{"formula": "interstitially dissolved oxygen at the asymmetric 70° boundary between (10 -6 -4 1) and (8 -6 -2 -9) facing planes in hcp ruthenium", "case": "site ranked 1 of 137 from the most stable by a learned potential, 0.99 solute atoms per nm²", "xc": "RPBE", "remark": "not checked against measurements", "impurity segregation energy from the most stable site in the ruthenium bulk (negative if the impurity is bound) [eV]": -2.46}